First-principles data

NiCuSn2 (Pmma)
functional: r²SCAN+rVV10
electronic density of states near the Fermi level (within about 0.4 eV): 0.465 states/eV per atom

Ti2Co3NiSi3Ge (P1)
functional: HSE06
electronic density of states near the Fermi level (within about 0.4 eV): 0.401 states/eV per atom
Ti2Co3NiSi4–Ti2Co3NiGe4 mixing energy (C222 endmembers as reference): 1.862 meV atom⁻¹

orthorhombic TaIr (Pmma, #51)
functional: rev-vdW-DF2
electronic density of states near the Fermi level (within about 0.4 eV): 0.779 states/eV per atom

CrTiVSe4 (P1), neutral Se vacancy (next to 1 Cr, 2 Ti and 1 V), 35-atom cell
functional: PBEsol
remark: doubtful: it relaxed to a cell whose proportions differ from the given one's by over 8%
electronic density of states near the Fermi level (within about 0.4 eV): 0.667 states/eV per atom
spin polarization near the Fermi level: 4.53 %
net spin magnetization integrated over the cell: 17.94 Bohr magnetons
maximum site-projected spin moment: 2.800 Bohr magnetons